Calculated properties

HSE06 on r²SCAN geometries run on amorphous In-Ga oxide (In:Ga = 3:1), O atom (bonded to 4 In; 3.75 Å from the defect) at interstitial H (charge +1; as a hydroxyl; nearest metals In at 2.4 Å, In at 2.6 Å, Ga at 2.8 Å, In at 2.8 Å and In at 3.0 Å) (remark: such values missed their lab check; a learned potential made the glass; includes a lasting rearrangement of the glass) finished: ¹⁷O C_Q = -1.48 MHz
TASK run on substitutional N on an O site near the amorphous Al2O3/amorphous InGa3Zn2O8 interface, 1.8 Å into the amorphous Al2O3 from interface 1, at a site bonded to 2 Al + 1 Ga (remark: one site in one model; the same calculation in HSE06 missed its lab check) finished: ε(0/-1) − E_VBM, a-InGa3Zn2O8 = 1.56 eV
DFT-HSE06 run on monoclinic HfO2 in P21/c, interstitial Ag, charge 0, spin 1/2, about C1 symmetry, nucleus: Hf with 7 O at 2.09 to 2.32 Å and 1 Ag at 2.57 Å, 2.57 Å from the atom with the most spin (remark: hardly checked against measurements for such a metal; this charge is never the stable one; the orbital term is left out, and may be large; the isotropic part lacks core polarization) finished: isotropic component of the ¹⁷⁷Hf hyperfine tensor = 12.0 MHz, ¹⁷⁷Hf anisotropic hyperfine parameter b (A∥ = a + 2b) = 6.99 MHz
RPBE//rev-vdW-DF2 run on RuHF4(a) → RuF4(a) + H(a) on RuAl(110)-Al/Ru (remark: this method puts whole depositions too far uphill) finished: ΔE_r (each adsorbed species calculated separately) = -0.56 eV
transition-state theory with Eckart tunneling on r²SCAN-D4//ωB97X-D3(BJ) run on the gas-phase oxygen transfer PtCl2(CO)2 + N2O → PtOCl2(CO)2 + N2 (remark: the same calculation in ωB97M-V missed its lab check on rates; a lower saddle may exist; needs a change of spin, so may be far slower; a path in another spin may be far faster; strong spin-orbit coupling is left out; a far lower saddle may exist) finished: log10 of the triplet-channel high-pressure limiting rate coefficient in cm³ molecule⁻¹ s⁻¹ at 100 °C = -52.1, log10 of the triplet-channel high-pressure limiting rate coefficient in cm³ molecule⁻¹ s⁻¹ at 200 °C = -43.7, log10 of the triplet-channel high-pressure limiting rate coefficient in cm³ molecule⁻¹ s⁻¹ at 300 °C = -38.2, log10 of the triplet-channel high-pressure limiting rate coefficient in cm³ molecule⁻¹ s⁻¹ at 400 °C = -34.3
r²SCAN-D4 on a saddle from the learned potential OrbMol-v2 run on gas-phase oxidative addition of HF to Ru(C6H6) to form RuH(C6H6)F (remark: not checked against measurements; DFT didn't confirm this saddle) finished: electronic energy of the singlet transition state relative to the separated reactants = 22.9 kJ/mol
a mean-field microkinetic model on rev-vdW-DF2 (worse than guessing on published processes) run on MeCpRh(CHD) + N2O thermal ALD process for Rh on Rh(111), doses: 10 Pa for 2 s then 100 Pa for 10 s, with 5 s purges, chd: 1,3-cyclohexadiene (remark: this model missed its lab check; the model has no sink for the precursor's carbon, so any that stays limits growth; self-limited growth, with solid C favoured; the cycles swing, perhaps falsely, and their mean is taken) finished: net growth per cycle (GPC) of Rh at 200 °C = 0.18 atoms/nm²
ωB97X-D3(BJ) run on prereaction complex for gas-phase formation of Ta(CH3)(OH)2Cl2 and CH4 from Ta(CH3)2(OH)Cl2 and H2O by protonolysis, singlet finished: tantalum–carbon distance for the bond that the reaction cleaves = 2.18 angstrom, MBO(Ta–C) for the bond broken during the reaction = 1.06, hydrogen–oxygen distance for the bond that the reaction cleaves = 0.97 angstrom, MBO(H–O) for the bond broken during the reaction = 0.94, Ta-O internuclear distance for the bond formed in going from reactants to products = 2.36 angstrom, MBO of the Ta–O bond that forms in the reaction = 0.37
r²SCAN with HSE06 band edges run on ordered Mg0.125Zn0.875Se in No. 216, zirconium on the zinc site, an ordered alloy, on the 4b site with 4 Se neighbours at a mean 2.47 Å (remark: less sure for a partly filled d or f shell; the host's gap may be too narrow) finished: double donor level (+2/+1) above E_v = 1.43 eV, double donor level (+2/+1) below E_c = 1.06 eV, donor level (+1/0) above E_v = 2.20 eV, donor level (+1/0) below E_c = 0.29 eV
DFT-r2SCAN run on H at an interstitial site in amorphous In-Sc oxide (In:Sc = 5:1 at. ratio) (remark: a learned potential made the glass; not checked against measurements; some of its traps are shallow in r2SCAN, and may ionise in a larger cell) finished: standard deviation over sites of the energy difference ΔE (hydroxyl adjacent to two trapped electrons minus hydride) at charge -1 = 0.45 eV
HSE06-D3(BJ)//r²SCAN+rVV10 run on (110)-oriented α-PdCl2, reaction Pd* + Cl* + HBr(g) → PdBr* + HCl(g) at a top Pd atom (originally bonded to 4 Cl), 1.55 nm² cell (remark: not checked against measurements) finished: reaction energy for uptake of the ligand = -0.35 eV
HSE06-D3(BJ)//r²SCAN+rVV10 with a ωB97M-V cluster correction run on Ge(100)-(2×1):H with one H per dimer atom, etch step (*Ge)Ge(OH)3 + H2O(g) → *GeH + Ge(OH)4(g) (H2O breaking the last Ge-Ge back bond; once the site has reacted with 2 H2O), 1.28 nm² cell (remark: not checked against measurements; may include the relief of strain in an etched pit) finished: ΣE(isolated products) − ΣE(isolated reactants) = 0.27 eV, energy of the adsorbed products relative to the separated reactants = -0.28 eV, desorption energy E_des of the volatile product = 0.55 eV
RPBE run on Se grain-boundary diffusion in fcc Ag along the Σ5 (210)[001] symmetric tilt boundary (remark: the same calculation in r2SCAN missed its lab check) finished: energy of the Se_Ag–v_Ag pair above the most favourable Se configuration there = 0.09 eV
r²SCAN+rVV10 run on originally adsorbate-free diamond(100) with rows of non-buckled dimers in 2×1 order, with 15.8 Cl nm⁻² added by adsorption, 1.01 nm² cell (remark: a rebuilt layer, which a real surface needn't reach; r2SCAN+rVV10's magnetism here may be an artefact; this method missed its lab check on level shifts) finished: energy of the highest occupied electronic state in the slab's upper half, with the vacuum level at zero = -5.42 eV, conduction band edge of the slab's upper half on the absolute (vacuum) scale = -4.67 eV
r²SCAN+rVV10 run on single Sc atom on a suspended 1T-PtSe2 monolayer containing a single Pt vacancy, where it lands from below (remark: this method missed its lab check; the atom pulls one of the sheet's from its place) finished: height above the mid-plane of the sheet = -1.41 angstrom
PBEsol ΔSCF on r²SCAN+rVV10 geometries run on amorphous SiO2 with a surface fluorine density of 4.1 nm⁻², C atom (bonded to H, 2 C and Hf; one of 5 alike) of intact adsorbed HfCp(NMe2)3, coverage 0.69 per nm² (remark: its lab check passed, but had no case like this; one small patch, and a learned potential made the glass; the surface is metastable, as it has a lower form) finished: C 1s binding energy (referenced to the vacuum level of the adsorbate-free surface, calibrated to one measured line) = 290.46 eV
DFT-HSE06 run on bixbyite In2O3 in No. 206, aluminum-nitrogen pair (Al_In–N_O), charge 0, spin 1/2, on the In site with 6 O at a mean 2.18 Å, about C1 symmetry, nucleus: O with 4 In at 2.16 to 2.24 Å, 2.97 Å from the atom with the most spin finished: isotropic hyperfine parameter a for ¹⁷O = -3.94 MHz, ¹⁷O anisotropic hfi parameter (A∥ − a)/2 = -4.56 MHz, ¹⁷O quadrupolar coupling constant C_Q = 2.11 MHz, η_Q = 0.60, atomic spin population (Voronoi partitioning) = 0.023 electrons, PAW-sphere s spin population of the atom = 0.001 electrons
LAK on r²SCAN+rVV10 geometries run on P3̅m1 HfS2 with V at 6.2×10²⁰ cm⁻³ on 4.17% of Hf sites, bulk layered crystal, periodic array of neutral dopants, at the undoped r2SCAN+rVV10 lattice, no spin-orbit coupling (remark: not checked against measurements) finished: host-core-aligned shift of the valence band maximum (VBM) with doping = 0.021 eV, VBM spectral weight = 99 %, fraction of the valence band edge state on vanadium = 0.4 %, VBM spin splitting (minority − majority) = -0.009 eV, CBM energy of the doped crystal relative to the pristine CBM, after alignment at the host cores = 0.001 eV, Bloch character retained by the conduction band edge = 73 %
r²SCAN+rVV10 on rev-vdW-DF2 geometries run on Cu(110) (clean surface), ordered monolayer of the amine C8H19N (R-NH2 → RNH2*, R = octyl) (remark: this kind of calculation missed its lab check) finished: surface density that minimises the energy per adsorbed molecule (3.72, 4.46 and 5.58 compared) = 3.72 molecules/nm²
r²SCAN+rVV10 run on capacitor at V = 0 (film: wurtzite Al0.67Sc0.33N (0001), both electrodes: TiN (111) with Ti termination), 8 cation planes thick, ordered alloy with zigzag chains of the rarer cation, rock-salt TiN strained to fit the film, abrupt single-domain model, with Pt in place of the metal of the electrode's first plane at its top interface, polarized toward the top interface (remark: not checked against measurements; the electrode is strained by up to 5.6%; an electrode reconstructed) finished: change of the top interface's conduction-band barrier relative to the unmodified interface = 0.55 eV
DFT-r2SCAN run on W substituting for Al at the coincidence interface of RuAl(110) with Ta-terminated WC-type TaN(0001), one solute atom per 1.51 nm², matched at 6:10 surface cells, rotated by 24.7°, TaN strained by 1.6% and -0.5% (remark: this method missed its lab check; an idealized interface, with no sites tried inside the TaN; its electronic state is unsure; the host has moments that may be an artifact; the conductor would break within itself first) finished: Δ(2γ_int) per solute atom in the Rice-Wang model, solute on the RuAl fracture surface (negative = embrittling) = -0.26 eV, solute-induced change in the work of separation per unit area, with the solute left on the RuAl fracture surface = -0.03 J/m2
r²SCAN-D4/SMD//B3LYP-D4 run on aqueous cleavage of the Si-C bond of Si(OH)-CH2 at a corner of the cage Si4(CH2)6, whose other corners bear H (a cluster model of SiC) by acid hydrolysis with H3O⁺, 3 further explicit waters, etchant at 1 mol/L, dissociative path (remark: this method missed its lab check; probably too high, as the hydronium must stay beside the bond) finished: free energy of the pre-reaction complex with respect to the isolated reactants at 25 °C = 24.7 kJ/mol, Gibbs energy of the first transition state relative to the separated reactants (Si-C breaks and 3 H transfers, 25 °C) = 145.3 kJ/mol, Gibbs free energy of the intermediate (bond cleaved, nothing in its place) relative to the separated reactants at 25 °C = 62.2 kJ/mol, G(product complex) − G(separated reactants) at 25 °C = -42.7 kJ/mol
DFT-r2SCAN run on amorphous multicomponent oxide with In, Ga and Zn cations in a mole ratio of 2:1:1, O atom (neighbours Ga at 1.90 Å (which has 3 O), Zn at 1.91 Å (4 O), In at 2.12 Å (5 O); 2.48 Å from the defect) at an O vacancy holding one H (charge -1; as H on metal; the missing O was bonded to 1 In, 1 Ga and 1 Zn; nearest metals Ga at 1.5 Å, In at 1.8 Å, Zn at 2.1 Å, In at 3.6 Å and In at 3.6 Å) (remark: not checked against measurements; a learned potential made the glass; it may ionize in a larger cell; metals trap two of the electrons, and in HSE06 such forms are almost never as stable as charge +1; without the cell's charged background, about 0.2 eV higher per unit of positive charge; with the core hole its sign may differ) finished: O 1s binding energy shift in the initial-state approximation, relative to the O mean in the pristine film = -0.54 eV, O 1s BE shift (initial state only, same atom, defective minus pristine) = -0.48 eV
DFT-r2SCAN run on polar Pca2₁ ZrO2 with cation-site fractions of 3.12% Y and 3.12% V, stress-free, one quasi-random Zr30YVO64 cell, lowest unconstrained path found for polarization reversal in 32 formula units (remark: not checked against measurements) finished: ferroelectric switching barrier = 16.7 meV per formula unit
a mean-field microkinetic model on RPBE//rev-vdW-DF2 (worse than guessing on published processes) run on thermal ALD of NiAl on Al-terminated NiAl(100) from Ni(dmap)2, then AlH3(N(CH3)3), doses: 10 Pa for 2 s then 100 Pa for 10 s, with 5 s purges, dmap: 1-dimethylamino-2-propoxide (remark: this model missed its lab check; growth from the precursor alone may be false; the precursor already loosens a ligand as it lands; the model has no sink for the precursor's carbon, so any that stays limits growth; saturation is unsure, as dense layers rebuild the surface; unlimited, CVD-like growth from an endless supply of gas, off the film's composition, with solid C favoured; the amount may depend on the film's assumed reach; the co-reactant alone keeps depositing its own metal) finished: net growth per cycle (GPC) of Al at 200 °C = 70000 atoms/nm², net growth per cycle (GPC) of Ni at 200 °C = 45 atoms/nm²
r²SCAN-D4/SMD//B3LYP-D4 run on HF-mediated Si–O bond scission in the SiGe model cluster SiH2(GeH3)-OH in water, 3 further explicit waters, etchant at 1 mol/L, associative path (remark: this method missed its lab check) finished: Gibbs free energy of activation ΔG‡ at 25 °C for the greatest climb from the reactants or any previously reached minimum = 50.0 kJ/mol, log₁₀(k_TST/s⁻¹) per bond (25 °C, [etchant] = 1 M) = 4.0
DFT-r2SCAN run on (Zn, Sn)-codoped w-AlN with Zn on 4.17% and Sn on 4.17% of cation sites, stress-free, one quasi-random Al44Zn2Sn2N48 cell, uniform polarization reversal through the layered hexagonal structure (remark: not checked against measurements) finished: ferroelectric switching barrier = 258.0 meV per formula unit, relative energy of the reversed state (initial state = 0, dopants not redistributed) = 3.2 meV per formula unit, half the switched polarization along c = 133.4 μC/cm²
RPBE on r²SCAN geometries run on RhSi in Pnma, Sn on Rh's site (remark: not checked against measurements) finished: solution energy of Sn relative to bulk Sn and bulk Rh = 3.28 eV
r²SCAN on HSE06 geometries run on α-Al2O3, interstitial ruthenium atom, charge +1, spin 1/2, about Ci symmetry, nucleus: O with 4 Al at 1.86 to 2.06 Å and 1 Ru at 2.23 Å, 2.23 Å from the atom with the most spin, mean of 2 alike (remark: in a test radical the isotropic part was over 25% off the all-electron value) finished: isotropic hyperfine parameter a for ¹⁷O = -110 MHz, ¹⁷O anisotropic hfi parameter (A∥ − a)/2 = -17.2 MHz
r²SCAN+rVV10 on r²SCAN geometries run on initially bare TiN(100), after 5.6 exchanges per nm² of N for O, one impact of a neutral 25 eV Ar atom, incident along the normal, on a line that passes 1.02 Å from O at the top and 1.35 Å from Ti 0.2 Å below the top, slab at 0 K, at the moment of the greatest force on the projectile (remark: not checked against measurements; one trajectory, not a mean) finished: potential energy relative to the slab at rest and the projectile at infinity = 11.90 eV
r²SCAN with a full core hole run on amorphous Ga-Zn-O with Ga:Zn = 1:1, O atom (neighbours Zn at 1.98 Å (which has 4 O), Zn at 1.98 Å (4 O), Zn at 2.01 Å (4 O), Zn at 2.03 Å (4 O); 2.69 Å from the defect) at an O vacancy (charge +2; the missing O was bonded to 1 Ga and 2 Zn; nearest metals Zn at 1.9 Å, Ga at 2.4 Å, Zn at 2.4 Å, Ga at 2.7 Å and Zn at 2.8 Å), 1 eV broadening, energy scale calibrated to ZnO's measured peak (remark: not checked against measurements; a learned potential made the glass) finished: oxygen K-edge photoabsorption cross section at peak 1 of 3 = 1.23 Mb, σ_peak (O K-edge, 2nd of 3 peaks) = 0.64 Mb, O K-edge NEXAFS cross section at the 3rd of 3 maxima = 0.49 Mb
PBE0-D3(BJ)/SMD//B3LYP-D4 with no outer waters run on aqueous half-reaction [TiOF(OH)3]²⁻ + H⁺ + e⁻ ⇌ [TiF(OH)4]²⁻ (remark: the same calculation in ωB97M-V/SMD missed its lab check; the method's mean absolute error on like measurements is 0.38 V) finished: standard reduction potential vs. SHE = -0.77 V